We ran LAK on r2SCAN geometries on hexagonal SiC (4H, P6₃mc) with 1.3×10²¹ V atoms/cm³ occupying 2.78% of the C positions (ordered neutral dopant array, h-type site with 4 silicon neighbours, undoped r2SCAN cell, mirror (m) site symmetry, no spin-orbit coupling) (remark: not checked against measurements; another form is close in energy, and other methods may prefer it; other states lie between the host-like edges) and found that its calculated shift in bandgap energy from the undoped to the doped crystal (host-like band edges) is 0.019 eV.
When a Ga atom (neighbours O at 1.87, 1.90, 2.04 and 2.04 Å; H at 1.66 Å; nearest metal Zn at 2.96 Å; 1.66 Å from the defect) at interstitial H (charge -1; as H on metal; nearest metals Ga at 1.7 Å, Zn at 1.7 Å, Ga at 2.6 Å, Zn at 2.9 Å and Zn at 3.3 Å) in amorphous Ga-Zn oxide (Ga:Zn = 1:2) is calculated with DFT-r2SCAN (remark: such values missed their lab check; a learned potential made the glass; usually not the lowest form at this charge), the ⁷¹Ga quadrupole coupling constant (C_Q) is -7.1 MHz and the quadrupole asymmetry parameter η is 0.60.
When a Cl atom (bonded to Zr; one of 2 alike) of intact adsorbed ZrCl4 on β-Si$_{3}$N$_{4}$(10$\bar{1}$0) (4.5 NH$_{2}$/nm², 4.5 NH/nm²) (adsorbate coverage of 0.76 per nm²) is calculated with HSE06 ΔSCF on r2SCAN+rVV10 geometries (remark: not checked against measurements), the Cl 2p3/2 BE shift (reference: Cl attached to Zr in ZrCl$_{4}$ vapor) is -3.78 eV.
When wurtzite AlN alloyed with Fe at 8.33% of the cation sites (unstressed, disorder represented by a single Al$_{44}$Fe$_{4}$N$_{48}$ quasirandom cell) is calculated with r2SCAN+rVV10, the calculated density is 3.438 g/cm³, the effective polar-mode frequency perpendicular to the c-axis is 665 cm⁻¹ and the effective frequency of polar phonons polarised along c is 608 cm⁻¹.
We ran r2SCAN with a full core hole on an O atom (neighbours Zn at 1.91 Å (which has 4 O), Zn at 2.04 Å (5 O), In at 2.11 Å (5 O), In at 2.24 Å (6 O)) in amorphous In-Ga-Zn oxide (In:Ga:Zn = 3:1:1) (defect-free, quenched sample 8, 1 eV broadening, energy scale calibrated to ZnO's measured peak) (remark: such values missed their lab check; a learned potential made the glass) and found that its E$_{onset}$ (O K-edge, σ = 0.25 Mb) is 532.04 eV, its O K-edge XAS centroid (528–548 eV) is 538.62 eV, its E$_{peak}$ (O K-edge XAS, peak 1 of 3) is 533.9 eV, its photon energy of O K-edge absorption peak 2 of 3 is 540.5 eV and its energy of the 3rd of 3 absorption maxima at the oxygen K edge is 545.6 eV.
When the aqueous cleavage of the W-N bond of WO2(OH)-NHWO2OH (a cluster model of the oxidised surface of a nitride of W) by H3PO4 (3 further explicit waters, etchant at 1 mol/L, an alternative to the lowest path found, a path on which the metal first binds the new group) is calculated with LC-ωPBE-D3(BJ)/SMD//B3LYP-D4 (remark: this method missed its lab check; the metal has fewer neighbors than in many solids, so may react far more easily than its film; the metal may hold too few waters; ωB97M-V's barriers on metals are below measured ones; forms with a further bridge, which can be much lower, were left out), the Gibbs free energy barrier at 25 °C (largest rise from the reactants or any preceding minimum) is 39.6 kJ/mol.
When the removal of one surface atom as GeBr2(g) on Ge(110):H, one H on each top Ge atom, after substituting Br for 8.8 H per nm² (surface area of 1.36 nm² per cell) is calculated with r2SCAN+rVV10 (remark: not checked against measurements; a rebuilt layer, which a real surface needn't reach; an upper bound), the removal energy at the easiest site found, with any ligands taken from the surface is 2.84 eV.
When a one-layer AgBiP$_{2}$Se$_{6}$ sheet adopting the CuInP$_{2}$S$_{6}$ structure (uniform polarization reversal at fixed lattice, starting with the dipole pointing up, s is the path length over all atoms) is calculated with r2SCAN+rVV10 (remark: not checked against measurements), the energy relative to the starting structure at path length s = 0.06 Å is 0.1 meV per 10-atom cell, the energy relative to the starting structure at path length s = 0.16 Å is 0.5 meV per 10-atom cell, the energy relative to the starting structure at path length s = 0.25 Å is 0.8 meV per 10-atom cell, the energy relative to the starting structure at path length s = 0.33 Å is 1.1 meV per 10-atom cell and the energy relative to the starting structure at path length s = 0.41 Å is 1.1 meV per 10-atom cell.
When a C atom (bonded to 3 H and In; C-In 2.20 Å) of intact adsorbed (3-dimethylaminopropyl)dimethylindium on am-InGaZnO$_{4}$ with a surface OH concentration of 6.9 per nm² (adsorbate coverage of 0.86 per nm²) is calculated with r2SCAN ΔSCF on r2SCAN+rVV10 geometries (remark: its lab check passed, but had no case like this; one small patch, and a learned potential made the glass; the surface is metastable, as it has a lower form; partly dissociated, with a bond stretched by over 18%; a bond of the surface opens), the E$_{B}$(C 1s) (adsorbate-free surface E$_{vac}$ = 0, calibrated to one experimental line) is 288.31 eV.
We ran PBEsol on HSE06 geometries on gallium at the zirconium position complexed with chlorine at the oxygen position in monoclinic zirconia (space group P2$_{1}$/c) (charge +1, spin 1/2, on the O site with 3 Zr at a mean 2.09 Å, about C1 symmetry, nucleus: Zr with 7 O at 2.06 to 2.37 Å, 2.11 Å from the atom with the most spin) (remark: this charge is never the stable one) and found that its e²qQ/h (⁹¹Zr) is -33.6 MHz and its atomic spin population (Voronoi partitioning) is -0.005 electrons.
We ran rev-vdW-DF2 on atomic Ru adsorbed on Ru(10-15) precovered with 13.3 O per nm² (1.35 nm² cell) (remark: the layer rearranges into a higher form than its reference, and a lower one may exist; the search may have missed a lower arrangement of the layer) and found that its q$_{ads}$ (Bader) is 0.88 e, its change in work function due to adsorption is -0.22 eV and its top harmonic vibrational frequency of the adsorbed species is 338 cm⁻¹.
When the reaction Se-Se + HCl → Se-Cl + H-Se of one molecule with one Se-Se bond in vitreous GeSe$_{2}$ (at one 2.4 Å bond picked for a low transition state, with the attacked Se bonded to 1 Ge and 1 Se, and the leaving Se to 1 Ge and 1 Se at an angle of 94° to the bond, with the molecule beside it, before it reacts) is calculated with r2SCAN+rVV10 (remark: a learned potential made the glass), the Se(attacked)–Se(leaving) distance is 2.38 Å, the distance of the molecule's chlorine atom from the attacked selenium atom is 3.37 Å, the r(Cl_mol···H_transferred) is 1.34 Å and the r(leaving Se···transferred H) is 3.24 Å.
We ran B3LYP-D4/C-PCM with no outer waters on aqueous [Ta(C6H4O2)2(OH)2]⁻ (distorted octahedral, singlet, ligand bound by 4 phenolic O; ligand, in any protonation state: catecholate) and found that its O-H bond distance (most positive H) is 0.968 Å, its ZPE correction is 522.3 kJ/mol and its coordination number of Ta is 6.
When crystalline InAlP$_{2}$ (P-4m2) with 6.8×10²⁰ cm⁻³ of Si impurities at 6.25% Al-site occupancy (ordered alloy supercell, periodic charge-neutral doping, pristine r2SCAN lattice constants, SOC not included) is calculated with HSE06 on r2SCAN geometries (remark: not checked against measurements; the sampled k-points may miss some valleys), the Fermi energy measured from the bottom of the conduction band in the dopant-free host with as many added electrons and a uniform neutralizing background is 0.309 eV.
When an O vacancy with added 2 H near the interface of amorphous Al2O3 on amorphous SiO2 (1.7 Å into the amorphous SiO2 from interface 1) is calculated with DFT-HSE06 (remark: one site in one model; this method missed its lab check), the thermodynamic charge-state transition energy (+2/0) measured from the valence band top of amorphous Al$_{2}$O$_{3}$ is 3.73 eV.
We ran DFT-HSE06 on interstitial silver in FeSi-type ruthenium monosilicide (space group P2$_{1}$3) (remark: an unsure finite-size correction; a lower state may be missing; the guest may have taken a host atom's site; a charge may not be stable; this method missed its lab check on levels) and found that its ZPL position for electron capture by a center of charge +1 is 0.41 eV, its Franck-Condon shift d$_{FC}$ for capture of an electron by a center of charge +1 is 0.05 eV, its peak photon energy emitted if electron capture by the +1 charge state is radiative is 0.36 eV and its luminescence band width at 300 K for capture of an electron by the defect with charge +1 is 0.12 eV.
When strontium at the scandium position in cubic scandium oxide (Wyckoff 8a site, 6-fold coordinated by O, mean neighbour distance 2.12 Å) is calculated with DFT-r2SCAN, the net atomic charge of Sr from Bader analysis, defect charge state +1 is 1.57 e and the net atomic charge of Sr from Bader analysis, defect charge state -1 is 1.55 e.
We ran HISS on interstitial hydrogen in amorphous indium tungsten oxide (In:W = 5:1) (sample #1, 165 atoms) (remark: a learned potential made the glass; the activation energy is too high, to judge by measurements on In-Ga-Zn oxides) and found that its minimax barrier for long-range diffusion starting at the lowest-energy site, charge state +1 is 1.39 eV.
We ran ωB97X-D3(BJ) on the saddle point for the gas-phase Ta(OH)$_{3}$I$_{2}$ + H$_{2}$O → Ta(OH)$_{4}$I + HI protonolysis reaction (singlet channel, step 2 out of 2) and found that its H-I bond distance (bond that forms during the reaction) is 1.78 Å and its MBO of the H–I bond that forms in the reaction is 0.73.
When Sc migration by the vacancy mechanism in CuAl2 (space group I4/mcm) (on Al's site, paired with a vacancy of Al) is calculated with DFT-r2SCAN (remark: not checked against measurements), the E$_{b}$(solute–vacancy), with E$_{b}$ > 0 for attraction is 1.18 eV.
When the decomposition of Al(C$_{2}$H$_{5}$)$_{3}$* to Al(C$_{2}$H$_{5}$)$_{2}$* + C$_{2}$H$_{5}$* on Cl-covered Al/Ir-terminated IrAl(110) at 6.8 Cl/nm² (in-plane cell area 1.02 nm²) is calculated with rev-vdW-DF2 (remark: the saddle is mainly another motion than the bond's breaking), the Al-C bond length in the transition state (breaking bond) is 3.43 Å, the transition-state imaginary-mode wavenumber with immobile slab atoms, sign dropped is 16 cm⁻¹, the net Bader charge on the adsorbate in the activated complex is 0.64 e and the zero-point energy contribution to the forward activation barrier is -0.01 eV.
We ran PBE0-D3(BJ)//ωB97X-D3(BJ) on Co(acac)2 + SiHCl$_{3}$ → Co(SiCl$_{3}$)(acac) + Hacac (gas-phase silylation) (Hacac: acetylacetone (enol), acac: acetylacetonate) (remark: not checked against measurements) and found that its 298 K reaction enthalpy is 137.4 kJ/mol.
We ran harmonic transition-state theory on RPBE//rev-vdW-DF2 on CH$_{3}$CH(CH$_{3}$)OH* → CH$_{3}$C(CH$_{3}$)OH* + H* on Mo(110) precovered with 10.7 O/nm² (in-plane cell area 1.12 nm²) (remark: the layer has a lower arrangement that the search missed; may be too fast, as any rise to the separated fragments isn't counted) and found that its log10 k$_{f}$(200 °C) in s⁻¹ is -4.8, its log10 k$_{f}$(300 °C) in s⁻¹ is -1.8 and its log10 k$_{f}$(400 °C) in s⁻¹ is 0.3.
We ran DFT-HSE06 on zinc at the tin position complexed with fluorine at the oxygen position in tetragonal rutile tin dioxide (charge 0, spin 1/2, about Cs symmetry, nucleus: Zn with 4 O at 1.97 to 2.08 Å, part of the defect, 2.3 Å from the atom with the most spin) (remark: the isotropic part lacks core polarization) and found that its principal component of A(⁶⁷Zn) with the smallest absolute value is -4.23 MHz, its ⁶⁷Zn principal hyperfine coupling constant (intermediate in magnitude) is -4.64 MHz and its principal component of A(⁶⁷Zn) with the largest absolute value is -4.98 MHz.